DFT (r2SCAN) run on Ba2MgAsP in Cmc21 finished: smallest cell that fits 4H-SiC(0001) within 2% = 156 Å², strain at the best simple match to 4H-SiC(0001) = 24.8 %